First-principles data

With DFT-r2SCAN, we obtain for the (001) surface of β-ZrSi (Cmcm) (ending in ZrSi over ZrSi) an E_surf of 1.86 J m⁻².